Y3O2 (space group R-3m) was studied in hybrid DFT (HSE06), where its calculated E$_{gap}$ equals 0.00 eV. Within hybrid DFT (HSE06), YNi$_2$P$_2$ (space group P4/nmm, No. 129) (keeping the YIr$_2$P$_2$ lattice) is found to have a calculated E$_{gap}$ of 0.00 eV.